Simulation summary

| Crystal | Case | Functional | Remark | Result |
|---|---|---|---|---|
| amorphous InGaO_x (In/Ga = 3/1) | O atom (of a hydroxyl; neighbours Ga at 2.08 Å (which has 6 O), In at 2.14 Å (5 O), Ga at 2.16 Å (5 O); H at 0.992 Å; 0.99 Å from the defect) at interstitial H (charge +1; as a hydroxyl; nearest metals In at 2.6 Å, Ga at 2.6 Å, Ga at 2.7 Å, In at 2.9 Å and In at 2.9 Å), 1 eV broadening, energy scale calibrated to ZnO's measured peak | r2SCAN with half a core hole | not checked against measurements; a learned potential made the glass | cross section at the 1st of 4 maxima in the O K-edge NEXAFS spectrum 1.00 Mb; absolute height of the 2nd of 4 peaks in the oxygen K-edge absorption spectrum 1.12 Mb; peak absorption cross section σ_peak at the oxygen K edge (3rd peak out of 4) 1.47 Mb; O K-edge XAS peak cross-section (peak 4 of 4) 0.59 Mb |
| amorphous Ga-Zn oxide (Ga:Zn = 1:5) | O atom (neighbours Ga at 1.84 Å (which has 4 O), Zn at 1.98 Å (4 O), Zn at 2.00 Å (4 O)), defect-free, quenched sample 7, 1 eV broadening, energy scale calibrated to ZnO's measured peak | r2SCAN with half a core hole | not checked against measurements; a learned potential made the glass | cross section at the 1st of 2 maxima in the O K-edge NEXAFS spectrum 1.32 Mb; absolute height of the 2nd of 2 peaks in the oxygen K-edge absorption spectrum 0.51 Mb |